Calculated properties

- a free-standing (10-10) film of 6 cation layers cut from wurtzite (P63mc) ZnO, 2×1 cell, bare, doped with 1 Ga for Zn and 1 N for O per 34 Å² cell, dopants in the second cation layer: LDA on r²SCAN+rVV10 geometries (remark: the same calculation in r2SCAN+rVV10 missed its lab check) segregation energy from the film's middle (negative if favorable) -0.134 eV per Ga